Simulation summary

monoclinic ZrO2 [P21/c, monoclinic], complex of Zr-site Y and Zr-site Sc (YZr–ScZr), charge -1, spin 1/2, about C1 symmetry, nucleus: Sc with 7 O at 2.08 to 2.28 Å, part of the defect, 2.15 Å from the atom with the most spin by PBEsol on HSE06 geometries (remark: not checked against measurements; this charge is never the stable one) → scandium-45 quadrupole coupling constant (QCC) 5.78 MHz
Mg1 O1, complex of Mg-site Sc and O-site F (ScMg–FO), charge +1, spin 1/2, about C2v symmetry, nucleus: Sc with 5 O at 2.12 to 2.20 Å and 1 F at 2.26 Å, part of the defect and with the most spin by PBEsol on HSE06 geometries (remark: not checked against measurements; the sign means little, as η is near 1) → scandium-45 quadrupole coupling constant (QCC) -16.9 MHz
ordered Hf0.5Zr0.5O2 [Pc, monoclinic], complex of Hf-site Sc and Hf-site Ga (ScHf–GaHf), polar orthorhombic phase, Hf and Zr in alternate (001) planes, charge -1, spin 1/2, about C1 symmetry, nucleus: Sc with 7 O at 2.05 to 2.41 Å, part of the defect, 2.41 Å from the atom with the most spin by DD-PBE0 on HSE06 geometries (remark: not checked against measurements; this charge is never the stable one; the sign means little, as η is near 1) → scandium-45 quadrupole coupling constant (QCC) 15.4 MHz